Task: estimate the WC result for KIn₂TiCl₆ [R3].
Answer: magnetic moment per atom 0.10 μB/atom

Task: estimate the WC result for AlB2-type CrB₂ [P6/mmm].
Answer: magnetic moment per atom 0.28 μB/atom